At the PBE level, the (11-20) face of TaWN2 (#187) (8.7 Å film) shows a WF of 4.1 eV. According to PW91, the (0001) surface of D019 Fe3Ga (P63/mmc) (8.2 Å film) has a WF of 4.6 eV. According to r²SCAN+rVV10, a sheet of NbWS4 (Cm) (2 layers) has a WF of 6.1 eV. According to LDA, the (100) surface of CaNi2Si2 (I4/mmm) (4.0 Å film) has a WF of 4.0 eV. According to PBEsol, the (0 0 1) face of rock-salt HfN (#225) (6.8 Å film) has a WF of 2.3 eV. Experiment gives HfN (Fm-3m) a work function of 3.7 eV. At the PBEsol level, the (100) surface of Cr3B4 (Immm) (5.8 Å film) (remark: doubtful) shows a WF of 4.8 eV. In the lab, Cr3B4 (Immm) shows a work function of 3.1 eV (thermionic emission). At the PBE level, the (0 0 1) face of W2MoSi6 (#21) (19.8 Å film) shows a WF of 4.2 eV. According to PBE, a slab model of the (001) surface of ZrPt (about 8 Å thick, with Si for the outermost Pt) has a WF of 3.9 eV. According to r²SCAN+rVV10, the (0 0 1) face of rock-salt ZrN (#225) (20.5 Å film) has a WF of 2.2 eV. Experiment gives ZrN (Fm-3m) a work function of 3.9 eV. According to PBE, the (1 0 0) face of MoP2 (#12) (14.7 Å film) has a WF of 4.5 eV. According to PBEsol, the (10-10) face of CdMgO2 (#166) (4.5 Å film) has a WF of 4.7 eV. According to HSE06, an isolated sheet of InSbTe3 (remark: doubtful: the step to a band edge, which was taken from another method's bands, may not hold here) has a WF of 5.1 eV. At the r2SCAN level, the (0 1 0) face of PtSeTe (#8) (7.8 Å film) shows a WF of 5.0 eV. At the WC level, the (0 0 1) face of MoAlB MAB phase (6.2 Å film) shows a WF of 4.5 eV. According to WC, a slab model of the (110) surface of MnGa (about 9 Å thick ({100} on the underlying cubic axes)) has a WF of 4.5 eV. According to PBE, the (11-20) face of TaNbC2 (#187) (9.1 Å film) has a WF of 3.5 eV. According to r2SCAN, the (1 1 0) face of LiRhAl2 (#225) (10.6 Å film) has a WF of 4.3 eV. At the LDA level, Br substituting for Se (Br_Se) (site 2 of 6) in a sheet of Zr3HfSe8 (1 in 24) (remark: doubtful) shows a WF of 5.1 eV. According to LDA, Ti substituting for Bi in a sheet of BiSbSeTe2 (1 in 4) (remark: doubtful) has a WF of 4.1 eV. At the PBEsol level, the (1 1 0) face of ScTaRuFe (#99) (6.6 Å film) shows a WF of 4.4 eV. At the PBEsol level, the (1 0 0) face of Ni2GaSb (#31) (7.3 Å film) shows a WF of 4.6 eV. According to PBE, the (0 1 0) face of IrCo2Al (#71) (8.2 Å film) has a WF of 4.8 eV. According to PBE+D3(BJ), an isolated sheet of MnBiInTe4 (#160) (1 layer) (remark: doubtful) has a WF of 4.9 eV. According to PBEsol, a slab model of the (0001) surface of Pt2Rh (about 14 Å thick ({111} on the underlying cubic axes), with Au for the outermost Pt) has a WF of 5.3 eV. At the PBEsol level, a sheet of Fe4SeS3 (remark: doubtful) shows a WF of 4.6 eV. At the PBE level, a sheet of CdI2-type FeBr2 (P-3m1) (1 layer) shows a WF of 4.9 eV. At the r2SCAN level, the (11-20) face of HfTaC2 (#166) (6.4 Å film) shows a WF of 3.7 eV. According to PBE+D3(BJ), the (1 1 0) face of BaMg2Tl (#225) (10.8 Å film) has a WF of 2.4 eV. At the LDA+SOC level, an isolated sheet of LuLaTe6 (under +2.4% of biaxial strain in its plane) shows a WF of 5.2 eV. According to rev-vdW-DF2, the (0 1 0) face of AuCuSn2 (#58) (14.6 Å film) has a WF of 4.4 eV. At the LDA level, an isolated sheet of WMoTe4 (#6) (2 layers) shows a WF of 4.7 eV. At the LDA level, the (0 1 0) face of MgZnO2 (#65) (15.4 Å film) shows a WF of 5.3 eV.